| Compound | Space group | System | Method | Remark | Largest host-atom relaxation distance [Å] |
|---|---|---|---|---|---|
| ordered Hf₀.₇₅Zr₀.₂₅S₂ | P-3m1 | neutral interstitial H, 36 atoms per supercell | PBE+D3(BJ) | - | 0.119 |
| Zr₂CSi | Pmc2₁ | neutral vacancy on the Si sublattice, 32 atoms per supercell | DFT-PBEsol | - | 0.182 |
| 1T-hafnium(IV) sulfide | - | neutral interstitial H, +3% biaxial strain in the (0001) plane, 27-atom supercell | PBE+D3(BJ) | - | 0.139 |
| Na₂LiSbO₄ | P-6m2 | neutral vacancy on the O sublattice (next to 1 Sb), biaxially strained by -1% in the (0001) plane (ordered-cell indices), supercell of 32 atoms | DFT-PBEsol | - | 0.168 |
| Mg₂TiGeO₆ | R3 | neutral native Ge interstitial, 40 atoms per supercell | DFT-r2SCAN | - | 0.643 |
| β-manganese(IV) oxide | - | neutral interstitial F, 24 atoms per supercell | DFT-PBEsol | - | 0.369 |
| Sn₃SSeTe | P3m1 | neutral native Se interstitial, 24 atoms per supercell | DFT-r2SCAN | - | 1.227 |
| TaGe₂ (tantalum digermanide) | P3₂12 | neutral interstitial H, 27 atoms per supercell | DFT-PBEsol | - | 0.180 |
| ZrTiS4 | P-3m1 | neutral H interstitial, 24-atom cell | PBE+D3(BJ) | - | 0.117 |
| GaAl₅As₆ | C2/m | neutral native As interstitial, 36 atoms per supercell | DFT-PBE | - | 1.979 |
| lautite (CuAsS) | - | neutral native S interstitial, 24 atoms per supercell | DFT-r2SCAN | - | 1.059 |
| fluorite cadmium difluoride | - | neutral interstitial Cu, 24 atoms per supercell | DFT-PBE | - | 0.080 |
| CsHgF₃ | P4/mmm | neutral interstitial H, +2% biaxial strain in the (001) plane, 30-atom supercell | DFT-PBE | - | 0.360 |
| rutile NiF2 | P42/mnm | neutral F interstitial, 24-atom cell | DFT-PBE | - | 1.116 |
| ordered Ge₀.₂Si₀.₈ | Cm | neutral native Ge interstitial, 30 atoms per supercell | DFT-PBE | - | 1.378 |
| fluorite-type cobalt disilicide | - | neutral interstitial B, 48 atoms per supercell | DFT-PBEsol | doubtful: a reported test of magnetic order or of stability may not show what is said of it | 2.300 |